Calculated properties

Compound; Symmetry; System; Theory; Remark; Result; measured
Cu3Au-type VPt3; -; -; PBEsol+SOC; -; "density of states within about 0.2 eV of the Fermi level 1.059 states/eV per atom; largest spin moment on one atom 1.370 μB; largest orbital moment on one atom, in size 0.033 μB"; VPt3 (phase not stated): ordered moment = 1 μB (for V, 1.7 K, atomically ordered)
CaHfN2; P4/nmm, #129; -; r2SCAN meta-GGA; -; "onset of strong absorption (10 per μm) 3.329 eV; reflectance at 589 nm 21.10 %; refractive index at 589 nm 2.700; extinction coefficient at 589 nm 0.004; refractive index at 193 nm 2.043; extinction coefficient at 193 nm 1.261"; -
Sr2TiBiS6; R-3, #148; -; MACE-MPA-0 (machine-learned potential); -; "elastic constant C44 7.57 GPa; Poisson's ratio (Hill average) 0.408; longitudinal speed of sound in a polycrystal 4.046 km/s; transverse speed of sound in a polycrystal 1.596 km/s; elastic Debye temperature 184.4 K"; -
R-Nb2O5; -; biaxially strained by -1.5% in the (100) plane; DFT-LDA; -; hole mass (harmonic mean over directions) 1.867 m_e; -
Mg3Ag2P2S; P4/mmm; -; PET-OMAD-S (machine-learned potential); without LO-TO splitting; highest zone-center phonon frequency 366 cm-1; -
C3H3ClN2O3; P21/m, #11; -; HSE06+D3; -; mean distance from the Cl site to its first shell of neighbours 1.664 Å; -
C8H6N2S6; P21/c, #14; -; mTASK; -; mean electron effective mass 1.09 m_e; -
PbTa5Ge6; Cmmm, #65; -; OFR2; -; density of states within about 0.4 eV of the Fermi level 0.543 states/eV per atom; -